{"compound": "BaAl2ZrO6", "space_group": "R32", "method": "r²SCAN", "formation energy [eV atom⁻¹]": -3.21}
{"compound": "LuBiAl2O6", "space_group": "P4/mmm", "method": "GGA-PBE", "remark": "doubtful", "m_h* (harmonic average over directions) [m_e]": 1.436}